Simulation summary

PET-OMat-S (machine-learned potential) gives In3NSb2 in I-4m2 a formation energy of 0.2 eV atom⁻¹.
r²SCAN gives Ca$_4$AgAu$_2$Bi in R-3m, #166 a formation energy of -0.7 eV atom⁻¹.
r²SCAN predicts that K$_2$HF in R-3m, #166 has a formation energy of -1.6 eV atom⁻¹.
SevenNet-0 (machine-learned potential) gives TiNb$_2$Mo$_2$Co in I4/mmm, #139 a formation energy of -0.2 eV atom⁻¹.
r²SCAN gives La$_6$CN$_2$ in P-1, #2 (remark: doubtful: it includes the strain energy of another functional's geometry) a formation energy of -0.8 eV atom⁻¹.
SevenNet-l3i5 (machine-learned potential) predicts that CoNiCu$_4$ in R-3m, #166 has a formation energy of 0.5 eV atom⁻¹.
MACE-MPA-0+D3(BJ) (machine-learned potential) predicts that ordered Mg$_{0.25}$Zn$_{0.75}$O in P2$_1$/m, #11 has a formation energy of -1.9 eV atom⁻¹.
MACE-MPA-0 (machine-learned potential) predicts that HfAgAu$_7$ in Fmm2, #42 has a formation energy of -0.2 eV atom⁻¹.
GGA-PBEsol gives EuSeS in Cm, #8 a formation energy of -1.4 eV atom⁻¹.
SevenNet-l3i5 (machine-learned potential) predicts that K$_2$AgSb in Cmcm, #63 has a formation energy of -0.4 eV atom⁻¹.
GGA-PBEsol gives Zr$_3$NbTa$_2$Au$_4$ in Amm2, #38 a formation energy of -0.3 eV atom⁻¹.
HSE gives Rb$_2$Na$_4$AsP in Pmm2, #25 a formation energy of -0.4 eV atom⁻¹.
SCAN predicts that Sr$_2$GaGeN in P2$_1$/m, #11 (remark: doubtful: it includes the strain energy of another functional's geometry) has a formation energy of -0.8 eV atom⁻¹.
GGA-PBEsol gives CsH in P6$_3$/mmc, #194 a formation energy of -0.2 eV atom⁻¹. When CsH (rock-salt, Fm-3m) is measured, the formation enthalpy is -13.5 kcal/mol, or -0.293 eV/atom.
optB88-vdW predicts that KZrTe$_2$ in R3m, #160 (remark: doubtful: it includes the strain energy of another functional's geometry) has a formation energy of -1.0 eV atom⁻¹.
LDA predicts that TiTe in P4/nmm, #129 (remark: doubtful: it includes the strain energy of another functional's geometry) has a formation energy of -0.7 eV atom⁻¹.
GGA-PBEsol predicts that Li$_{12}$Ta$_3$BiO$_{16}$ in R3m, #160 has a formation energy of -2.3 eV atom⁻¹.
SevenNet-l3i5 (machine-learned potential) gives IrPt$_7$Ni$_2$ in Cm, #8 a formation energy of 0.1 eV atom⁻¹.
GGA-PBEsol predicts that Ga$_4$Bi$_3$SbS$_8$ in R-3m, #166 has a formation energy of -0.3 eV atom⁻¹.
optB88-vdW gives Y$_7$Pd$_2$Se$_2$ in Imm2, #44 (remark: doubtful: it includes the strain energy of another functional's geometry) a formation energy of -1.0 eV atom⁻¹.
r²SCAN gives BeCdSn$_2$P$_4$ in I-4, #82 a formation energy of -0.2 eV atom⁻¹.
OFR2 predicts that PdGaAl in I4mm, #107 (remark: doubtful: it includes the strain energy of another functional's geometry) has a formation energy of -0.5 eV atom⁻¹.
HSE gives Ba$_3$CaMg$_4$P$_4$H$_4$ in I4mm, #107 a formation energy of -0.9 eV atom⁻¹.
rSCAN gives LiAgGa$_2$S$_4$ in I-4, #82 a formation energy of -0.9 eV atom⁻¹.
revTPSS gives K$_2$SiP$_2$ in Ibam, #72 a formation energy of -0.5 eV atom⁻¹.
SevenNet-0 (machine-learned potential) predicts that FeCo$_4$Al$_5$ in P4/mmm, #123 has a formation energy of -0.6 eV atom⁻¹.
r2SCAN+SOC gives Zr$_5$Rh$_4$Cu in P4/mmm, #123 (remark: doubtful: it includes the strain energy of another functional's geometry) a formation energy of -0.7 eV atom⁻¹.
r²SCAN gives Ac4Cu4O4SeS3 in I4mm a formation energy of -2.3 eV atom⁻¹.
r2SCAN+D3(BJ) gives a nanosheet of ordered ZrSe$_{1.5}$Te$_{0.5}$ in Cm, #8 (1-layer-thick film) a formation energy of -1.4 eV atom⁻¹.
r2SCAN+SOC gives Au$_3$Ag$_4$Sn$_2$ in C2/m, #12 (remark: doubtful: it includes the strain energy of another functional's geometry) a formation energy of 0.0 eV atom⁻¹.
r2SCAN+D3(BJ) predicts that Ta$_2$ZnBr$_5$Cl in Cm, #8 has a formation energy of -1.0 eV atom⁻¹.
r²SCAN gives NiPt$_7$Cu in Imm2, #44 a formation energy of -0.1 eV atom⁻¹.